r2SCAN molecular dynamics gives one impact of a neutral 15 eV Ar atom on bare a-InGaZnO4 (incident along the normal, on a line that passes 0.86 Å from O 2.0 Å below the top and 1.02 Å from Zn 2.0 Å below the top, slab at 0 K) (remark: not checked against measurements; one trajectory, not a mean; a learned potential made the glass) an exit angle of the reflected Ar (from the normal) of 13 degrees and a scattering angle of the reflected Ar (from its incident direction) of 167 degrees.